First-principles data

- anhydrite (CaSO4) (space group Cmcm), +1% (100) biaxial strain: DFT-PBEsol (remark: doubtful) directionally averaged hole effective mass (harmonic mean) 3.530 mₑ
- SnTi2Ba3O9 (space group Cmmm), -2% (001) biaxial strain: DFT-PBE (remark: doubtful) directionally averaged hole effective mass (harmonic mean) 1.136 mₑ
- ordered Cd2P3I0.5Cl0.5 (space group C2), +1.6% (010) biaxial strain: DFT-PBE directionally averaged hole effective mass (harmonic mean) 0.555 mₑ, E(ε) − E(0) 2.336 meV per atom, mean in-plane stress σ_∥ (positive = tensile) 1.103 GPa
- ScInAl2O6 (space group P-3m1), at 6 GPa: DFT-PBEsol directionally averaged hole effective mass (harmonic mean) 1.545 mₑ
- GeBi2Te4, sheet: DFT-PBEsol (remark: doubtful: the gap is so narrow that the bands may be inverted) directionally averaged hole effective mass (harmonic mean) 0.452 mₑ
- BaPbHf2O6 (space group Pmm2), +0.8% uniaxial strain along [001]: DFT-PBEsol (remark: doubtful) directionally averaged hole effective mass (harmonic mean) 1.504 mₑ
- ordered Cd0.5Zn0.5Te (space group P3m1), +0.5% (0001) biaxial strain: DFT-PBE directionally averaged hole effective mass (harmonic mean) 0.180 mₑ, E(ε) − E(0) 0.307 meV per atom, mean in-plane stress σ_∥ (positive = tensile) 0.372 GPa
- ScAlSi2O7 (space group C2): mBJ (remark: doubtful) directionally averaged hole effective mass (harmonic mean) 3.443 mₑ
- InAl3O6 (space group R3): PBE+D3 directionally averaged hole effective mass (harmonic mean) 2.241 mₑ
- ScHf2NbO8 (space group Cmm2): DFT (LDA) directionally averaged hole effective mass (harmonic mean) 1.970 mₑ
- CdZnSn2O6 (space group R3): DFT-PBE (remark: doubtful) directionally averaged hole effective mass (harmonic mean) 2.687 mₑ
- ordered In0.5Ga0.5AlO3 (space group Cm): DFT (LDA) (remark: doubtful) directionally averaged hole effective mass (harmonic mean) 1.300 mₑ
- ordered Mg0.5Zn0.5TiO3 (space group Cm): DFT-PBEsol (remark: doubtful) directionally averaged hole effective mass (harmonic mean) 1.354 mₑ
- brannerite-type V2ZnO6, uniaxially strained by -3.6% along [010]: GLLB-SC directionally averaged hole effective mass (harmonic mean) 1.698 mₑ
- ZnPbS2 (space group P3m1): PBE+U directionally averaged hole effective mass (harmonic mean) 0.618 mₑ
- ordered KCl0.5Br0.5 (space group P4/mmm), at p = 3 GPa: DFT-PBE directionally averaged hole effective mass (harmonic mean) 1.254 mₑ
- AlB7N8 (space group P-6m2), at p = 1.5 GPa: optB88-vdW directionally averaged hole effective mass (harmonic mean) 1.361 mₑ
- h-BN (space group P63/mmc), -2.4% strain along [11-20], no Poisson relaxation: revPBE (remark: doubtful) directionally averaged hole effective mass (harmonic mean) 0.907 mₑ
- P2Se3, sheet, +1% uniaxial strain in its plane, at right angles to a shortest lattice vector: DFT-PBE (remark: doubtful: it relaxed to a cell whose proportions differ from the given one's by over 8%) directionally averaged hole effective mass (harmonic mean) 3.124 mₑ, E(ε) − E(0) 0.427 meV per atom, uniaxial stress as force per unit width (positive for tension) 0.254 N/m
- hexagonal diamond (C), -2% (0001) biaxial strain: SCC-DFTB (tight binding) directionally averaged hole effective mass (harmonic mean) 0.563 mₑ, E(ε) − E(0) 22.89 meV per atom, mean in-plane stress σ_∥ (positive = tensile) -34.19 GPa; vs experiment: unstrained C (diamond, Fd-3m): hole mass 0.75 m_e (298 K)
- CdSnAl4O8 (space group C2/m): DFT-PBEsol directionally averaged hole effective mass (harmonic mean) 1.352 mₑ
- WO3 (space group Cmcm), [001], [100] shear strain component = +4.5%: DFT (LDA) (remark: doubtful) directionally averaged hole effective mass (harmonic mean) 1.529 mₑ
- HfS2 (space group Fd-3m), +2% biaxial strain in the (111) plane: DFT-PBE directionally averaged hole effective mass (harmonic mean) 0.512 mₑ, E(ε) − E(0) 5.524 meV per atom, mean in-plane stress σ_∥ (positive = tensile) 1.932 GPa
- Al3YN4 (space group Pm-3m), with the lattice vectors of YSc3N4: DFT-PBE directionally averaged hole effective mass (harmonic mean) 0.197 mₑ
- Ca2H3PO6 (space group P-62m): PBEsol+D3(BJ)-ATM (remark: doubtful) directionally averaged hole effective mass (harmonic mean) 1.457 mₑ
- ScMg4RbAs4 (space group P2/m), +3% (001) biaxial strain: r2SCAN+rVV10 directionally averaged hole effective mass (harmonic mean) 0.288 mₑ
- PtBrCl (space group Cc), +0.5% (010) biaxial strain: rev-vdW-DF2 (remark: doubtful) directionally averaged hole effective mass (harmonic mean) 1.721 mₑ
- Cu2S (space group Pn-3m): PBE+U (remark: doubtful) directionally averaged hole effective mass (harmonic mean) 0.841 mₑ; vs experiment: Cu2S (γ): hole mass 1.7 m_e (300 K)
- Pb3Mg2S4Se (space group Imm2), +3% (001) biaxial strain: rev-vdW-DF2 directionally averaged hole effective mass (harmonic mean) 0.424 mₑ
- ordered Ga0.5Sc0.5N (space group Cm), with the lattice vectors of GaAlN2: DFT-PBEsol (remark: doubtful) directionally averaged hole effective mass (harmonic mean) 1.776 mₑ
- alpha-Si3N4, -3% (0001) biaxial strain: DFT-PBE directionally averaged hole effective mass (harmonic mean) 1.635 mₑ
- SnTiPb2O6 (space group Pmm2): LDA+U directionally averaged hole effective mass (harmonic mean) 0.584 mₑ